| Crystal | Symmetry | Case | Theory | Remark | Result |
|---|---|---|---|---|---|
| β-Si₃N₄(0001) surface with 6.0 NH₂ and 6.0 NH groups per nm² | - | Mo atom (in Cl3H3MoN2; bonded to N and 3 Cl, and to N of the surface) of the adsorbed product of the step N-MoCl4* + N2H4 → N-MoCl3(NHNH2)* + HCl (earlier: MoCl5 binds at N-H and loses Cl as HCl), adsorbed at an areal density of 0.67/nm² | HSE06 ΔSCF on r2SCAN+rVV10 geometries | its lab check passed, but had no case like this; its calibration, in a metal, may not carry over; the product may have lower forms; about the mean of a spin-split line; functionals disagree widely; less sure for a transition metal in a compound | Mo 3d5/2 binding energy (referenced to the vacuum level of the adsorbate-free surface, calibrated to one measured line) 234.59 eV |
| low-density a-InGaZnO₄ (ρ = 4.75 g/cm³) | - | O atom (bonded to 1 In, 1 Ga and 1 Zn; 2.46 Å from the defect) at interstitial H (charge +1; as a hydroxyl; nearest metals Zn at 2.4 Å, Zn at 2.4 Å, Ga at 2.7 Å, In at 2.9 Å and Zn at 3.4 Å) | r²SCAN | such values missed their lab check; a learned potential made the glass | C_Q(¹⁷O) 5.19 MHz; electric-field-gradient (EFG) asymmetry η 0.31 |
| the aqueous oxidation of the Ga-Sb bond of Ga(OH)2(H2O)-SbH2 (a cluster model of GaSb) by Br2 | - | 3 further explicit waters, etchant at 1 mol/L | ωB97M-V/SMD//B3LYP-D4 | this method missed its lab check; includes the metal's uptake of water; the metal may hold too few waters | relative electronic energy of the pre-reactive complex (separated reactants set to zero) -36.4 kJ mol⁻¹; ΔEel(separated reactants → product complex) -340.3 kJ mol⁻¹ |
| wurtzite GaN with 2.08% Li and 4.17% Si on the cation sublattice | - | fully relaxed, single Ga₄₅Si₂LiN₄₈ SQS | DFT-LDA | the same calculation in r2SCAN+rVV10 missed its lab check | high-frequency dielectric constant perpendicular to the c axis 5.59; extraordinary component of the high-frequency dielectric tensor, E ∥ c 5.77 |
| gas-phase dissociative ionization e⁻ + cyclopentanone → C5H7O⁺ (SMILES O=C1[CH]CCC1) (rearranged) + H + 2 e⁻ | - | - | ωB97M-V//ωB97X-D3(BJ) | - | thermodynamic threshold energy at 0 K 11.34 eV |
| Si | - | substitutional Bi atom (Bi_Si) | HSE | - | d_min(Bi–Si), q = +1 2.58 Å; Δr(Bi) from the lattice site, q = +1 0.05 Å |
| hexagonal SiC (4H, P6₃mc) containing 7.6×10²⁰ N atoms/cm³ in place of 1.56% of the C atoms | - | periodically repeated neutral dopants, k site coordinated by 4 Si, r2SCAN lattice constants of the pristine host, site symmetry 3m, no SOC | HSE06 on r2SCAN geometries | not checked against measurements; another form is close in energy, and other methods may prefer it | change in energy on doping of the lowest level arising from the conduction band edge splitting -0.294 eV; CB-edge spectral weight in the lowest split level 28 %; doping-induced energy shift of the second level from the bottom of the split CB edge manifold -0.019 eV; fraction of conduction-band-edge spectral weight in the second lowest of the split levels 66 % |
| amorphous TiO₂ surface bearing 4.1 OH groups per nm² | - | reaction Ru(tmm)(CO)3 → Ru(tmm)(CO)2* + CO (Ru(tmm)(CO)3 = tricarbonyl(trimethylenemethane)ruthenium) at a full inhibitor layer of aniline (bound by aniline + OH* → C6H6N* + H2O; 2.7 per nm²), 1.46 nm² supercell | rev-vdW-DF2//r2SCAN+rVV10 | not checked against measurements; one patch of a glass that a learned potential made | reaction energy before product desorption, relative to the separated reactants 0.72 eV; reaction energy between isolated reactants and isolated products 0.72 eV |
| Ta(CH₃O)₄N(ads) on nitrogen-terminated ε-TaN(10-11) | - | - | rev-vdW-DF2 | - | length of the C–H bond in the adsorbed state 1.15 Å; length of the Ta–N bond in the adsorbed state 1.92 Å |
| hydroxylated α-cristobalite SiO₂(101) (single silanols, 4.9 OH/nm²) | - | surface O atom (bonded to Si, and to Hf of the adsorbate; 0.2 Å below the adsorbate-free surface's top heavy atom) beside the adsorbed product of the step O-H* + HfCp(NMe2)3 → O-Hf(C5H5)(NMe2)2* + HNMe2, adsorbed at an areal density of 0.61/nm² | r2SCAN ΔSCF on r2SCAN+rVV10 geometries | its lab check passed, but had no case like this; the product may have lower forms | O 1s binding energy (referenced to the vacuum level of the adsorbate-free surface, calibrated to one measured line) 536.53 eV; XPS chemical shift of O 1s from the substrate component -1.44 eV; O 1s CLS in the initial-state approximation, relative to the substrate peak -0.71 eV; final-state contribution to the O 1s core-level shift relative to the substrate peak -0.73 eV |
| RuNbP | Pnma | structure optimized with r2SCAN, axes chosen so that c > a > b | LAK + Boltzmann transport with a constant mean free path | the same calculation in r2SCAN missed its lab check; so anisotropic that a polycrystal's value can lie far from the mean | apparent charge-carrier density from the modulus of the mean Hall constant at 295 K 4.93 ×10²² cm⁻³; Hall mobility μH at 295 K per nanometer of mean free path 0.304 cm²/(V s) |
| oxidative addition reaction Ru(CO)₃ + CH₃OH → RuH(CH₃O)(CO)₃ in the gas phase | - | - | ωB97M-V//ωB97X-D3(BJ) | this method missed its lab check on activation energies | enthalpy of activation at 298 K (singlet pathway, from separated reactants) -13.7 kJ mol⁻¹ |
| the reaction C2H2* → CHC* + H* on Mo(110) | - | - | rev-vdW-DF2 | this method missed its lab check | intrinsic activation energy of the surface step, from the adsorbed reactant 1.07 eV; ETS relative to the gas-phase reactant -3.06 eV |
| [NiF₂(H₂O)₄]⁺ dissolved in water | - | octahedral, spin multiplicity 2 | B3LYP-D4/C-PCM with no outer waters | - | O–H bond length of the H with the most positive partial charge 0.974 Å; zero-point energy correction 277.4 kJ mol⁻¹; coordination number of Ni 6 |
| adsorbate-free Cu (111) facet | - | C atom (in CH3S; bonded to 3 H and S; one of 2 alike) of reacted Me2S2 (split into 2 × CH3S (on Cu)), adsorbed at an areal density of 1.14/nm² | r2SCAN+rVV10 | other products may be lower | bond distance R(C–H) 1.09 Å; bond distance R(C–S) 1.84 Å; height along the surface normal, measured from the adsorbate-free slab's topmost heavy atom 3.0 Å |
| RbHg2 | Imma | r2SCAN structure, axes a < b < c | r²SCAN | - | G/A (ballistic) across (001) 0.298 ×10¹⁵ S/m²; G/A (ballistic) across (100) 0.365 ×10¹⁵ S/m²; G/A (ballistic) across (010) 0.367 ×10¹⁵ S/m²; G/A (ballistic) across (110) 0.363 ×10¹⁵ S/m²; G/A (ballistic) across (101) 0.337 ×10¹⁵ S/m²; G/A (ballistic) across (011) 0.328 ×10¹⁵ S/m² |